Simulation summary

harmonic transition-state theory on optB88-vdW//rev-vdW-DF2 gives the reaction IrCp(CO)* → Ir(CO)* + (Cp)* on Ir(100) (remark: the same calculation in rev-vdW-DF2 missed its lab check on barriers; an adsorbate's ring lies on the surface, and has nearly left its metal) a log10 of the forward rate constant in s⁻¹ (200 °C) of 4.2, a log10 of the forward rate constant in s⁻¹ (300 °C) of 5.8 and a log10 of the forward rate constant in s⁻¹ (400 °C) of 7.0.

harmonic transition-state theory on RPBE//rev-vdW-DF2 gives N2* → 2 N* on NH-precovered Rh(211) (9.4 NH/nm²) (surface cell area 1.07 nm²) (remark: the barrier may be too high, as the path starts above the reactants' lowest state; the layer rearranges into a higher form than its reference, and a lower one may exist; the reactant is unbound in this method, so this means little) a log10 of the forward rate constant in s⁻¹ (200 °C) of -23.9, a log10 of the forward rate constant in s⁻¹ (300 °C) of -17.8 and a log10 of the forward rate constant in s⁻¹ (400 °C) of -13.5.

harmonic transition-state theory on RPBE//rev-vdW-DF2 predicts that the reaction Mo((CH3)3CN)2(N(CH3)2)2* → Mo((CH3)3CN)2(CH3NCH2)(N(CH3)2)* + H* on Mo(321) precovered with 5.4 CO per nm² (1.67 nm² cell) (remark: the barrier may be far too high, as the path may not begin at the reactant's lowest pose; may be too fast, as any rise to the separated fragments isn't counted; the reactant is unbound in this method, so this means little) has a log10 of the forward rate constant in s⁻¹ (200 °C) of 0.6, a log10 of the forward rate constant in s⁻¹ (300 °C) of 2.6 and a log10 of the forward rate constant in s⁻¹ (400 °C) of 4.0.

harmonic transition-state theory on r²SCAN+rVV10//rev-vdW-DF2 predicts that the reaction Ru(C6H6)(tmm)* → Ru(tmm)* + C6H6* on Ru(0001) precovered with 7.5 CO per nm² (1.59 nm² cell, tmm: trimethylenemethane) (remark: the same calculation in rev-vdW-DF2 missed its lab check on clean surfaces' barriers; DFT didn't follow the whole path; may be too fast, as any rise to the separated fragments isn't counted) has a log10 of the forward rate constant in s⁻¹ (200 °C) of 1.5, a log10 of the forward rate constant in s⁻¹ (300 °C) of 3.5 and a log10 of the forward rate constant in s⁻¹ (400 °C) of 4.9.